Simulation summary

Formula  Symmetry  Case  Method  Result  expt.
GdNi₂Al  P6₃/mmc  -  DFT (r2SCAN)  density 7.46 g/cm³; energy above competing phases 4 meV/atom; cohesive energy 4.75 eV/atom; states at Fermi level 0.56 per eV per atom  -
Cs₂MgF₄  I4/mmm  -  DFT (r2SCAN)  density 4.72 g/cm³; energy above competing phases 3 meV/atom; cohesive energy 4.28 eV/atom  -
NiIrGe₂  Pmn2₁  -  DFT (r2SCAN)  density 11.27 g/cm³; energy above competing phases -21 meV/atom; cohesive energy 5.21 eV/atom; states at Fermi level 0.16 per eV per atom  -
HfNbC  Pmn2₁  -  DFT (r2SCAN)  density 10.35 g/cm³; energy above competing phases 102 meV/atom; cohesive energy 7.44 eV/atom; states at Fermi level 0.35 per eV per atom  -
Ti₅Si₃C  P6₃/mcm  -  DFT (r2SCAN)  density 4.50 g/cm³; cohesive energy 5.88 eV/atom; states at Fermi level 0.566 per eV per atom  -
W₅₄N  P4/mmm  non-spin-polarized  DFT (r2SCAN)  density 19.04 g/cm³; cohesive energy 7.88 eV/atom; states at Fermi level 0.449 per eV per atom  -
TlNd₃Te₂  Pnma  -  DFT (r2SCAN)  density 7.62 g/cm³; energy above competing phases -1 meV/atom; states at Fermi level 0.31 per eV per atom  -
BaSr₂Al₅  P6₃/mmc  -  DFT (r2SCAN)  density 3.41 g/cm³; energy above competing phases -10 meV/atom; cohesive energy 3.26 eV/atom; states at Fermi level 0.39 per eV per atom  -
chalcopyrite CuInS2  I-42d  -  r²SCAN+rVV10  density 4.81 g/cm³; energy above competing phases -33 meV/atom; cohesive energy 3.87 eV/atom  density 4.75 g/cm³ (chalcopyrite)
Cu₂TcI₆  R-3  -  r²SCAN+rVV10  density 5.74 g/cm³; energy above competing phases 27 meV/atom; cohesive energy 2.81 eV/atom  -
AcSi2  I41/amd  -  DFT (r2SCAN)  density 6.55 g/cm³; energy above competing phases -36 meV/atom; cohesive energy 4.90 eV/atom; states at Fermi level 0.38 per eV per atom  -
InGa₇Ti₈F₄₈  P-1  -  r²SCAN+U  density 3.88 g/cm³; energy above competing phases 3 meV/atom  -